When Co6NiAgCu4 (Cm) is calculated with r2SCAN+rVV10 (remark: doubtful: it includes the strain energy of another functional's geometry), the Co<sub>3</sub>AgCu<sub>2</sub>–Co<sub>3</sub>NiCu<sub>2</sub> mixing energy (Amm2 endmembers as reference) is 15.84 meV/atom.